DFT results

Q: What does LDA give for the (11-20) surface of Bi2Sb2Te3 (R-3m) (8.7 Å film) (remark: doubtful: it includes the strain energy of another functional's geometry)?
A: The surface energy per unit area is 0.47 J/m^2.

Task: estimate the r2SCAN result for cobalt replacing iron (site 2 of 2) in orthorhombic FeSi$_{2}$ (1 in every 8 substituted).
Answer: total spin magnetic moment of the cell 1 μ_B and maximum atom-resolved spin moment 0.390 μ_B

Q: What does PET-OMat-S (machine-learned potential) give for copper replacing zinc (next to 4 Ca and 4 Sr) in ordered Sr$_{0.5}$Ca$_{1.5}$Zn (P4mm) (1 in every 8 substituted)?
A: The substitution energy is 0.46 eV.

Task: estimate the vdW-DF3-opt2 result for Ga$_{6}$NAs$_{4}$Sb (Cm).
Answer: DOS within ~0.4 eV of E$_{F}$ 0.111 states/eV per atom

Q: What does LDA give for the (001) face of cesium zinc bromide (CsZnBr$_{3}$) (C2/m) (11.6 Å slab)?
A: The surface energy per unit area is 0.14 J/m^2.

Task: estimate the r2SCAN result for the neutral yttrium vacancy (site 1 of 2) in ordered YSc$_{1.5}$In$_{0.5}$N$_{3}$ (Pm) (pure-element reservoirs, 24-atom supercell).
Answer: formation energy 9.63 eV

Task: estimate the PBEsol result for oxygen replacing sulfur in palladium indium sulfide (Pd$_{3}$In$_{2}$S$_{2}$) (R$\bar{3}$m) (1 in every 8 substituted).
Answer: substitution energy 0.12 eV

Q: What does LDA give for cadmium replacing gold in intermetallic Hf$_{3}$Ir$_{2}$Au$_{3}$ (P$\bar{6}$2m) (1 in every 9 substituted) (remark: doubtful: it includes the strain energy of another functional's geometry)?
A: The substitution energy is 0.46 eV.

Task: estimate the r2SCAN result for Ca2Hf3ZrIr4 (C222).
Answer: mean atomic volume 22.0 Å^3/atom

Q: What does PBEsol give for the neutral aluminum vacancy (site 2 of 2) in barium aluminum oxide (BaAl$_{4}$O$_{7}$) (C2/c) (pure-element reservoirs, 48-atom supercell)?
A: The formation energy is 13.24 eV.

Q: What does r2SCAN give for the (10$\bar{1}$0) face of vanadium tungsten germanide (V$_{3}$W$_{3}$Ge$_{2}$) (R32) (3.9 Å slab)?
A: The work function Φ is 4.29 eV.

Q: What does r2SCAN give for tin replacing gallium in a sheet of GaSF (1 in every 12 substituted)?
A: The total spin magnetic moment of the cell is 1 μ_B and the maximum atom-resolved spin moment is 0.174 μ_B.

Q: What does HSE06 give for Cs$_{3}$Y$_{3}$Zn$_{3}$BiSe$_{8}$ (P1) (near configuration) (remark: doubtful: it includes the strain energy of another functional's geometry)?
A: The defect–defect interaction energy (negative if attractive) is -1.803 eV.

Q: What does HSE06 give for the neutral iridium vacancy in intermetallic Ru$_{4}$Ir (R$\bar{3}$m) (35-site supercell)?
A: The DOS within ~0.4 eV of E$_{F}$ is 0.831 states/eV per atom.

Q: What does HSEsol give for a (010)-cut slab of intermetallic CoPt$_{3}$Ni$_{3}$ (~7 Å thick, indexed on the ordered crystal's axes, outermost Pt replaced by Ru)?
A: The DOS within ~0.2 eV of E$_{F}$ is 0.324 states/eV per atom, the spin polarization ratio near the Fermi energy is -16.25 % and the maximum atom-resolved spin moment is 2.377 μ_B.

Task: estimate the HISS result for the (010) face of intermetallic TiBi$_{2}$ (Fddd) (10.1 Å slab) (remark: doubtful: it includes the strain energy of another functional's geometry).
Answer: surface energy per unit area 0.79 J/m^2